RPBE//rev-vdW-DF2 predicts that the reaction CHC(C)O* → CC(C)O* + H* on Mo(111) has an activation barrier from the adsorbed reactant of 1.36 eV.
rev-vdW-DF2 predicts that the reaction Ru(tmm)(CO)3* → Ru(CO)3* + tmm* on Ru(0001) precovered with 3.1 tmm per nm² (1.59 nm² cell, tmm: trimethylenemethane) (remark: this method missed its lab check on clean surfaces' barriers; only an estimate, as no saddle converged) has an activation barrier from the adsorbed reactant of 2.21 eV and an energy of the transition state relative to the gas-phase reactant of 1.74 eV.